Simulation summary

[EAM (force field)] Fe3Co2 (Fmmm), (010) surface, 5.9 Å film: E_surf = 1.69 J/m^2
[DFT (LDA)] (11-20)-oriented trigonal Ga3P2As surface (P3m1), 3.9 Å film (remark: doubtful: it includes the strain energy of another functional's geometry): E_surf = 0.78 J/m^2